Computed values

PBEsol run on tetragonal O2 Si1 in No. 136, rutile-type structure finished: a = 4.197 Å, unit-cell edge length c = 2.681 Å; vs experiment: a = 4.204, c = 2.678 Å (stishovite)
optB86b-vdW run on monolayer GaS on a polar monolayer of CuInP2S6, √3×√3 on 1×1 cells, rotated by 30°, the polar layer strained to fit, the polar layer's dipole towards GaS, which lies on its side with the Cu (remark: not checked against measurements; this method probably binds layers somewhat too strongly) finished: interlayer cohesive energy = 20.52 meV Å⁻²
r2SCAN+rVV10 run on single Nb atom adsorbed on Ru(0001) with a monolayer of H in the fcc hollow sites (remark: this method missed its lab check on metal adatoms; one such structure, met by chance) finished: adsorption energy from the free atom, once it has entered or rearranged the surface = -5.483 eV
PBEsol ΔSCF on HSE06 geometries run on coherent Si0.5Ge0.5/Si(001) heterostructure with Si0.5Ge0.5 strained to the substrate, Ge atom (bonded to 4 Si at 2.39 to 2.40 Å; 3.8 Å from the defect's centre; 0.7 Å into the Si0.5Ge0.5 from the interface) at a Si vacancy (charge -1; spin moment 1 μB; 3.5 Å into the Si0.5Ge0.5 from the interface) in a stack (remark: atoms' shifts narrowly missed their lab check; one small model of the interface; the mean of any spin-split line) finished: Ge 2p XPS chemical shift relative to the average binding energy inside defect-free Si0.5Ge0.5 = -0.35 eV
PBEsol on r2SCAN+rVV10 geometries run on a free-standing (001) film of 6 cation layers cut from polar orthorhombic (Pca21) ZrO2, polar axis c, 1×2 cell, with 2 × (OH⁻ added on the positive face and H⁺ added on the negative face), doped with 1 Sn for Zr per 53 Å² cell, dopants in the outermost cation layer at the polarization's positive face (remark: not checked against measurements) finished: solution energy (taking up rutile SnO2 and giving off monoclinic ZrO2) = -0.111 eV per Sn
r2SCAN ΔSCF on r2SCAN+rVV10 geometries run on bare (010)-oriented β-Ga2O3 surface, W atom (in F5W; bonded to 5 F, and to 2 O of the surface) of reacted WF6 (split into F5W (on Ga and O) and F (on Ga)), coverage 0.73 per nm² (remark: not checked against measurements; the surface is metastable, as it has a lower form; other products may be lower; less sure, as electrons probably drifted into a level that the hole pulls down; less sure for a transition metal in a compound) finished: shift in W 4f7/2 core ionisation energy relative to tungsten attached to 6 F in WF6 gas = -3.05 eV, screening contribution to the W 4f7/2 binding energy shift with respect to W bound to 6 F atoms in gaseous WF6 = -2.13 eV
PBEsol run on cubic GaSb, H-for-Sb substitution (HSb), neutral, H relaxed off the site, like an interstitial beside a vacancy (remark: its small supercell probably lowers the symmetry; from a small supercell, whose images affect the defect strongly; the host's gap nearly or wholly closes in this functional; rough, as an atom is too loosely held to be harmonic) finished: H–Ga stretching force constant for the nearest Ga among the neighbors of H and of its initial site = 10.0 eV/Å², spring constant for stretching between hydrogen and the 2nd closest gallium atom adjacent to it or to its initial position = -0.2 eV/Å², H–Ga stretching force constant for the 3rd nearest Ga among the neighbors of H and of its initial site = -0.2 eV/Å², k_stretch(H–Ga) for the 4th closest Ga to H among those adjacent to it or to its initial site = -0.2 eV/Å², spring constant for stretching between hydrogen and each of the 2 closest antimony atoms adjacent to it or to its initial position = 0.4 eV/Å²
DD-r2SCAN run on diamond-cubic Ge in No. 227, Si-vacancy pair (SiGe–VGe), net spin 1 μB at charge -1 and 2 μB at charge -2 (remark: the spin is unsure; the pair isn't bound at some charges; such values missed their lab check) finished: structural relaxation energy of the q = -1 state from the atomic positions of the q = -2 state = 0.02 eV, Huang–Rhys S of the final charge state -1 after a vertical transition at the geometry of charge state -2 = 3.2, effective phonon energy ħΩ in charge state -1, along the -1/-2 configuration coordinate = 8 meV, structural relaxation energy of the q = -2 state from the atomic positions of the q = -1 state = 0.04 eV, Huang–Rhys S of the final charge state -2 after a vertical transition at the geometry of charge state -1 = 4.7, effective phonon energy ħΩ in charge state -2, along the -1/-2 configuration coordinate = 9 meV